Simulation summary

Q: What does HSE06 on r²SCAN geometries give for a Zn atom (bonded to 4 O at 1.90 to 2.19 Å) in amorphous InGaZnO4 (cooled at 270 K/ps) (defect-free, quenched sample 5) (remark: such values missed their lab check; a learned potential made the glass)?
A: The ⁶⁷Zn NMR quadrupolar coupling parameter C_Q is -32.9 MHz.